Simulation summary

* amorphous InGaZnO4 (cooled at 270 K/ps), O atom (bonded to 3 In and 1 Zn; 2.51 Å from the defect) at an O vacancy (charge +2; the missing O was bonded to 1 In, 1 Ga and 1 Zn; nearest metals Ga at 1.7 Å, Zn at 2.4 Å, In at 2.9 Å, Zn at 3.1 Å and In at 3.6 Å): HSE06 on r2SCAN geometries (remark: such values missed their lab check; a learned potential made the glass; the structure isn't a minimum in HSE06; the sign means little, as η is near 1) ¹⁷O C_Q 2.39 MHz